First-principles data

When the removal of one surface atom as H2O(g) on SrO-ended tetragonal SrTiO3(001) after HCl adsorption at 7.4 per nm² on the bare surface (periodic surface cell, 1.21 nm² in area) is calculated with RPBE//r2SCAN+rVV10 (remark: not checked against measurements; a rebuilt layer, which a real surface needn't reach; an upper bound), the removal energy at the easiest site found, with any ligands taken from the surface is 0.68 eV. When Si2H6 on free-standing single-layer h-BN (molecular adsorption, coverage 0.74 nm⁻²) is calculated with r2SCAN+rVV10 (remark: some Bader basins are ill defined), the Bader charge on the adsorbate (net, positive for electron loss) is 0.00 e. When the reaction Al(C2H5)(EtCp)* → Al(EtCp)* + C2H5* on Al-terminated Ni2Al3(10-11) is calculated with harmonic transition-state theory on r2SCAN+rVV10//rev-vdW-DF2 (remark: the same calculation in rev-vdW-DF2 missed its lab check on barriers; an adsorbate's ring lies on the surface, and has nearly left its metal; the barrier may be too low, as DFT didn't follow the whole path; the barrier may be far too high, as the path may not begin at the reactant's lowest pose), the log10 of the forward rate constant in s⁻¹ at 200 °C is 6.8, the log10 of the forward rate constant in s⁻¹ at 300 °C is 8.0 and the log10 of the forward rate constant in s⁻¹ at 400 °C is 8.8. We ran DFT (r2SCAN) on cubic ZrN [#225] (compressed along the [111] axis, cell otherwise free to relax) and found that its Zr-N bond length (most elongated or least shortened bond) under a compressive strain of 22% is 2.286 Å. We ran DFT (r2SCAN) on Ce-doped rutile GeO2 (P42/mnm) with 2.08% of the Ge sites substituted (7.5×10²⁰ cm⁻³) (periodic charge-neutral dopants, lattice of the undoped crystal from r2SCAN, site point group mmm, no spin-orbit coupling) (remark: not checked against measurements; another form is close in energy, and other methods may prefer it) and found that its mean energy of the Ce f level in the conduction band (above the valence band edge) is 3.08 eV, its bottom of the Ce f level in the conduction band (above the valence band edge) is 2.81 eV, its top of the Ce f level in the conduction band (above the valence band edge) is 3.47 eV, its filling of the Ce f level in the conduction band is 0.0 % and its share on Ce of the Ce f level in the conduction band is 92 %. We ran HSE06 on r2SCAN+rVV10 geometries on wurtzite ZnO with Cd on 25% of the cation sites ((0001) film at -1% biaxial strain, one quasi-random Zn36Cd12O48 cell, lowest unconstrained path found for polarization reversal in 48 formula units) and found that its calculated band gap E_g (at the transition state) is 2.0 eV. When Al on Zr's site next to Ga on Zr's site in monoclinic ZrO2 [P21/c] (charge -1, spin 1/2, about C1 symmetry, nucleus: O with 1 Al at 1.94 Å and 1 Zr at 2.23 Å, with the most spin) is calculated with hybrid DFT (HSE06) (remark: this charge is never the stable one), the principal component of A(¹⁷O) with the smallest absolute value is 75.3 MHz, the ¹⁷O A-tensor eigenvalue of intermediate magnitude is 76.1 MHz, the oxygen-17 hyperfine interaction tensor eigenvalue farthest from zero is -292 MHz and the core contribution to the ¹⁷O Fermi contact term is 105 MHz. We ran r2SCAN+rVV10//rev-vdW-DF2 on the decomposition of CH3CH2I* into CH3CHI* and H* over Rh(111) with MeCp preadsorbed at 1.9 × 10¹⁴ cm⁻² (slab area 1.57 × 10⁻¹⁴ cm² per cell) (remark: the same calculation in rev-vdW-DF2 missed its lab check on clean surfaces' barriers; only an estimate, as no saddle converged; the slab's lower magnetic state isn't used; the clean surface's cell may differ in width; the clean surface's value is doubtful; further bonds break past the saddle; the top lies below the separated reactants or products) and found that its change in apparent activation energy relative to the clean surface, both measured from the gas phase is 0.24 eV. When substitutional Ga on one Si site 5.3 Å below the Si-terminated ZrSi2(021) surface (axes c < a < b) is calculated with rev-vdW-DF2 (remark: this method missed its lab check on pure metals), the E_form(Ga_Si) with respect to GaH3(g) − 3/2 H2(g) and solid Si is -1.24 eV. We ran r2SCAN with semicore states on a Zn atom (bonded to 4 O at 1.88 to 2.04 Å) in amorphous 1:3:2 indium-gallium-zinc oxide (defect-free, melt-quenched sample 8) (remark: such values missed their lab check; a learned potential made the glass) and found that its C_Q (e²qQ/h) of ⁶⁷Zn is -25.5 MHz. We ran DD-r2SCAN on the complex formed by La at the Ca position and O at the F position in cubic CaF2 (ground-state structure at each charge state q) (remark: the supercell may bias an open shell's anisotropy; not checked against measurements) and found that its minimum dE_f/dε over defect orientations for biaxial tensile strain in the (001) plane, q = +1, E_F at the VBM is -150 meV/%, its largest (most positive) strain derivative of the formation energy among defect orientations, (001) biaxial tension, charge state +1, Fermi level at the valence band maximum is -87 meV/%, its minimum ∂E_form/∂ε over orientations, uniaxial tension along [110] with lateral relaxation, charge state +1, Fermi level at E_v is -42 meV/% and its strain coefficient of the formation energy (tension positive) for uniaxial loading along [110] with free lateral relaxation, most positive over orientations, charge +1, Fermi level at E_V is -24 meV/%. We ran HSE06 on r2SCAN geometries on an In atom (with a share of the trapped electrons; neighbours O at 2.12, 2.14, 2.22 and 2.25 Å; nearest metal In at 3.16 Å; 2.46 Å from the defect) at interstitial H (charge -1; as a hydroxyl; nearest metals In at 2.5 Å, In at 2.7 Å, In at 2.8 Å, In at 2.9 Å and In at 2.9 Å) in glassy In2O3 (remark: such values missed their lab check, which had only other elements; a learned potential made the glass; it may ionize in a larger cell; metals trap two of the electrons, and in HSE06 such forms are almost never as stable as charge +1; includes a lasting rearrangement of the glass) and found that its nuclear quadrupole interaction constant C_Q(¹¹⁵In) is -142 MHz and its EFG tensor asymmetry is 0.62. When Sb at the Y position in C-type Y2O3 (charge -3, spin 1/2, on the Y site with 6 O at a mean 2.28 Å, about C2 symmetry, nucleus: Sb with 2 O at 2.15 to 2.16 Å, part of the defect and with the most spin) is calculated with r2SCAN on HSE06 geometries (remark: this charge is never the stable one; the sign means little, as η is near 1), the ¹²¹Sb quadrupolar coupling constant C_Q is 818 MHz. When a Mo atom (bonded to 5 S at 2.36 to 2.38 Å; 2.4 Å from the defect's centre; 3.0 Å into the monolayer MoS2 from the other interface) at an S vacancy (charge 0; 1.6 Å into the monolayer MoS2 from the interface) in a stack of amorphous Al2O3 on monolayer MoS2 is calculated with PBEsol ΔSCF on HSE06+D3(BJ) geometries (remark: atoms' shifts narrowly missed their lab check; one small model of the interface), the molybdenum 3d binding-energy shift relative to the mean line inside defect-free monolayer MoS2 is -0.13 eV, the initial-state part of the Mo 3d shift (relative to the mean line inside the monolayer MoS2 without the defect) is -0.03 eV and the final-state (screening) part of the Mo 3d shift (relative to the mean line inside the monolayer MoS2 without the defect) is -0.10 eV. We ran harmonic transition-state theory on rev-vdW-DF2 on CH3CH2I* dissociating to CH3CHI* + H* on Ru(0001) at 3.1 Me-amd/nm² (1.59 nm² cell, Me-amd: N,N'-dimethylacetamidinate) (remark: this method missed its lab check on clean surfaces' barriers; the barrier may be too high, as the path starts above the reactants' lowest state; further bonds break past the saddle) and found that its log10 of the forward rate constant in s⁻¹ at 200 °C is -5.4, its log10 of the forward rate constant in s⁻¹ at 300 °C is -2.3, its log10 of the forward rate constant in s⁻¹ at 400 °C is -0.1, its log10 of the reverse rate constant in s⁻¹ at 300 °C, per site at unit coverages is 9.5 and its common logarithm of the reaction probability per surface collision from the gas phase at 300 °C, layer blocking not included is -13.3. When a C atom (bonded to 3 H and C; one of 3 alike) of intact adsorbed tBuNHNH2 on clean Cu(111) (surface coverage 1.14 nm⁻²) is calculated with PBEsol ΔSCF on r2SCAN+rVV10 geometries (remark: not checked against measurements; the hole is probably overscreened in this small cell), the core-level C 1s binding-energy shift (relative to C bonded to 3 H and C in gaseous tBuNHNH2, a mean over 3 such atoms, after adding the adsorbate-free surface's work function) is 0.08 eV. We ran r2SCAN on r2SCAN+rVV10 geometries on a surface O atom (bonded to Si, and to Al of the adsorbate; level with the adsorbate-free surface's top heavy atom) beside reacted Al(NMe2)3 (turned into C6H20AlN3 (with H2 from the slab, on O)) on α-quartz SiO2(0001) with 9.7 geminal silanols per nm² (coverage 0.70 per nm²) (remark: other products may be lower) and found that its Bader charge on O in the ground state is -1.62 e and its Bader charge of O with the core hole (hole charge included) is -0.89 e. We ran LC-ωPBE-D3(BJ)/SMD//B3LYP-D4 on the Si(SiH3)3–Br + HF reaction in water (Si–Br cleavage, cluster model of Si following a halogen etch) (with 6 extra explicit water molecules and 1 M etchant, via an associative route) (remark: this method missed its lab check) and found that its free energy of the adduct intermediate relative to the isolated reactants at 25 °C is 2.0 kJ mol⁻¹ and its ΔG of the product complex vs. separated reactants (25 °C) is -16.4 kJ mol⁻¹. We ran r2SCAN on r2SCAN+rVV10 geometries on an F atom (in a molecule with no bond to the surface; bonded to C; one of 8 alike) of intact adsorbed octafluorocyclobutane on amorphous Al2O3 with 7.2 OH per nm² (coverage 0.90 per nm²) (remark: one small patch, and a learned potential made the glass; the surface is metastable, as it has a lower form; a bond of the surface opens) and found that its Bader charge on F in the ground state is -0.66 e, its Bader charge of F with the core hole (hole charge included) is 0.05 e, its adsorbate Bader electron gain in the core-hole state (overstates charge transfer) is 0.05 and its spread of the F 1s initial-state shifts across like atoms (highest minus lowest) is 0.39 eV. We ran DFT (r2SCAN) on GeTe [R3m] (polar rhombohedral structure, in biaxial tension in (0001), equal strains in the plane, free along its normal) and found that its d(Ge–Te) of the most stretched bond at biaxial strain ε = 0% is 2.817 Å, its d(Ge–Te) of the most stretched bond at biaxial strain ε = 0.8% is 2.829 Å and its d(Ge–Te) of the most stretched bond at biaxial strain ε = 2% is 2.846 Å. We ran rev-vdW-DF2 on chlorine transfer to the surface (AlCl3* → AlCl2* + Cl*) on Al-terminated RuAl(100) with an initial Al adatom density of 14.9 nm⁻² (slab area 1.07 × 10⁻¹⁴ cm² per cell) (remark: this method missed its lab check on clean surfaces' barriers; the layer is metastable; the clean surface's value is doubtful) and found that its change in apparent activation energy relative to the clean surface, both measured from the gas phase is 0.78 eV. When an O atom (bonded to 3 Ga; 3.10 Å from the defect) at an O vacancy (charge +2; the missing O was bonded to 4 Ga; nearest metals Ga at 2.0 Å, Ga at 2.1 Å, Ga at 2.3 Å, Ga at 2.4 Å and Ga at 3.6 Å) in Ga-Zn-O in the amorphous phase (Ga:Zn at. ratio 5:1) is calculated with DFT (r2SCAN) (remark: not checked against measurements; a learned potential made the glass; without the cell's charged background, about 0.2 eV higher per unit of positive charge; with the core hole its sign may differ), the O 1s BE shift (initial state only) vs. mean O BE of the defect-free film is -0.17 eV and the O 1s binding energy shift without final-state effects, relative to the same atom in the absence of the defect is 0.06 eV. When aqueous Si-N acid hydrolysis of SiF3-NHSiH3 (SiN cluster model) with H3O⁺ (with 2 extra explicit water molecules and 1 M etchant, via an associative route) is calculated with DLPNO-CCSD(T)/CBS//B3LYP-D4 plus ωB97M-V/SMD solvation (remark: this method missed its lab check), the free energy of adduct intermediate IM3 with respect to the isolated reactants at 25 °C is 0.1 kJ mol⁻¹, the G(TS4) − G(separated reactants) for Si–O cleavage with H transfer at 25 °C is 39.5 kJ mol⁻¹, the G(INT4, adduct) − G(separated reactants) at 25 °C is 10.0 kJ mol⁻¹, the Gibbs energy of the fifth transition state relative to the separated reactants (Si-N breaks and 2 H transfers, 25 °C) is 27.2 kJ/mol and the ΔG of the product complex vs. separated reactants (25 °C) is -41.2 kJ mol⁻¹. When IrH(PF3)4* → IrH(PF3)3* + PF3* on CO-precovered Ir(111) (5.6 CO/nm²) (slab area 1.61 × 10⁻¹⁴ cm² per cell) is calculated with harmonic transition-state theory on rev-vdW-DF2 (remark: this method missed its lab check on clean surfaces' barriers; an adsorbed state may be short-lived; no saddle was found on the path), the log10 of the forward rate constant in s⁻¹ at 200 °C is 4.0, the log10 of the forward rate constant in s⁻¹ at 300 °C is 5.6 and the log10 of the forward rate constant in s⁻¹ at 400 °C is 6.7.